Nb4Ru2Co3Pt3 [R-3m], 2 + 2 superlattice by DFT (PBEsol) -> atomic volume 14.6 Å3/atom
AuCoCaSi2 [I-4m2, No. 119] by HSE06 hybrid DFT -> computed band gap 0.00 eV
FeAlAgCuS4 [P2, No. 3], superlattice, 2/2 stacking by HSE06 hybrid DFT (remark: not the ground state) -> net magnetic moment μ 0.62 Bohr magnetons per atom
NiCuU2P4 [P2_1/m, No. 11], superlattice, 2/2 stacking by PET-OMat-S (machine-learned potential) -> atomic volume 16.2 Å3/atom
ZnSiSbAs [Pc, No. 7], superlattice, 2/2 stacking by r2SCAN meta-GGA -> formation energy -0.12 eV/atom
Cu2AgI2Br2 [Cmm2, No. 35], superlattice, 1/1 stacking by PET-MAD-S 1.6 (machine-learned potential) -> Debye temperature (elastic) 119.0 K
Mg2Rh2Ga3 [C2/m] by PET-OMat-S (machine-learned potential) -> VRH shear modulus G 36.13 GPa, VRH-averaged elastic modulus E 94.64 GPa, maximum zone-centre phonon frequency ω_max of the modelled cell 265.9 cm⁻¹, νH 0.310, longitudinal wave velocity of the polycrystalline aggregate 4.517 km s⁻¹, vt (polycrystal) 2.372 km s⁻¹
WVO4 [P2_1/m, No. 11], superlattice, 4/4 stacking by r2SCAN meta-GGA (remark: doubtful: the cells may differ in a second way, such as a distortion that only some of them made, so their differences needn't come from the stated change) -> density of states within about 0.4 eV of the Fermi energy 0.315 states/eV per atom
ordered Si0.5Ge0.5S2 [Pc, No. 7], superlattice, 2/2 stacking by r2SCAN meta-GGA -> volumetric mass density 2.732 g/cm3, average distance from each atom to its closest neighbor 2.162 Å, a-axis length 5.938 Å, lattice constant b 7.943 Å, unit-cell parameter c 5.936 Å, interaxial angle β in the conventional cell 96.14 degrees
CoRuIrMgC [Pmm2, No. 25], superlattice, 2/2 stacking by r2SCAN meta-GGA -> atomic volume 12.3 Å3/atom
Ga3Al3N3P2As [P1, No. 1], superlattice, 2/2 stacking by r2SCAN meta-GGA -> mean shortest distance from Ga to any other atom 2.005 Å
Ga2ZnCu4Mn [P4/mmm, No. 123] by WC -> net magnetic moment μ 0.40 Bohr magnetons per atom